r²SCAN run on Rh6CuNiAl4 in I4/mmm, +2.4% biaxial strain in the (001) plane finished: total magnetic moment per atom = 0.15 μ_B/atom
WC run on cubic TiIrCoCu in F4̄3m, #216, cell parameters taken from TiIrCoAl finished: total magnetic moment per atom = 0.15 μ_B/atom